Calculated properties

a-TiO2 with an OH site density of 4.1 sites/nm², full inhibitor layer of 3-hexyne (bound by hexyne + H* → C6H11*), 2.7 molecules per nm² in a 1.46 nm² surface cell; r2SCAN+rVV10 (remark: one patch of a glass that a learned potential made; sensitive to the site); mean d(C-O) of the bonds to the surface: 1.36 Å; mean d(C-Ti) of the bonds to the surface: 2.56 Å; average total Bader charge of the largest chemisorbed fragment of a molecule: 0.68 e; change in the cell's dipole moment from the uninhibited surface (positive if its positive end points outward): 0.78 e Å
a-SiO2 with an OH site density of 4.1 sites/nm², full inhibitor layer of 3-hexyne (bound by hexyne + H* → C6H11*), 3.4 molecules per nm² in a 1.45 nm² surface cell; r2SCAN+rVV10 (remark: one patch of a glass that a learned potential made; the slab has a lower form; this layer may not form); mean d(C-O) of the bonds to the surface: 1.39 Å; average total Bader charge of the largest chemisorbed fragment of a molecule: 0.62 e; change in the cell's dipole moment from the uninhibited surface (positive if its positive end points outward): 0.58 e Å
amorphous Al2O3 with 7.2 OH per nm², inhibitor layer of pentanenitrile (bound by BuCN + H* → C5H10N*), 1.11 nm² cell, 0.9 molecules per nm²; r2SCAN+rVV10 (remark: one patch of a glass that a learned potential made; sensitive to the site; the slab has a lower form; this layer may not form); mean d(C-O) of the bonds to the surface: 1.33 Å; average total Bader charge of the largest chemisorbed fragment of a molecule: 0.54 e; change in the cell's dipole moment from the uninhibited surface (positive if its positive end points outward): -0.20 e Å